When rock-salt lutetium mononitride is calculated with SevenNet-l3i5 (machine-learned potential), the K0 is 178 GPa.

When orthorhombic NiCoB2 [Pmn21] is calculated with PET-OMat-S (machine-learned potential), the K0 is 277 GPa.

When tetragonal Ca2TiSnO6 [P4/mmm] is calculated with rigid-ion Morse (force field), the K0 is 168 GPa.

We ran PBEsol on orthorhombic Ag2Sc2TeSe3 [Fmm2] and found that its K0 is 52 GPa.

When trigonal HgCd3S3Se [P3m1] is calculated with SevenNet-0 (machine-learned potential), the K0 is 48 GPa.

When rhombohedral InAlO3 [R32] is calculated with LDA, the K0 is 216 GPa.

We ran PET-OMat-S (machine-learned potential) on monoclinic CoPdNi2Ge4 [Pm] and found that its K0 is 138 GPa.

When tetragonal LiPb [P4/mmm] is calculated with PET-MAD-S 1.6 (machine-learned potential), the K0 is 36 GPa.